Simulation summary

r²SCAN+rVV10 predicts that Hf(NEtMe)4 adsorbed on chlorinated monoclinic HfO2(-111), with 2.3 terminal Cl and 6.9 bridging Cl per nm² (non-dissociative adsorption, θ = 0.76 nm⁻²) has an E$_{def}$,surf of 0.01 eV, a deformation energy of the adsorbate of 0.09 eV, an interaction energy of the strained adsorbate and surface in the distortion/interaction analysis of -0.94 eV and an adsorption energy contribution from nonlocal vdW correlation of -0.73 eV.